Simulation summary

Within r2SCAN, RhNiSi4 in C2/m is found to have a volume per atom of 14.0 Å³ per atom.

Within PET-OMat-S (machine-learned potential), Br4Cl4MgNa4Zn in Immm is found to have a volume per atom of 26.7 Å³ per atom.

Within PBEsol, Ag2TaPO6 in C2/m is found to have a volume per atom of 13.4 Å³ per atom.

Within PET-OMAD-S (machine-learned potential), BaRh4Sn6 in I-42m is found to have a volume per atom of 21.4 Å³ per atom.

Within r2SCAN, In2Ga2Al2P3Sb2As in P1 is found to have a volume per atom of 25.2 Å³ per atom.

NbSeTe5Ti2 in Cm was studied in rVV10, where its volume per atom equals 27.9 Å³ per atom.

Within PBEsol, Ti6Al3C2N in P6322 is found to have a volume per atom of 13.4 Å³ per atom.

CrHfP in P-62m was studied in r2SCAN+rVV10, where its volume per atom equals 14.0 Å³ per atom.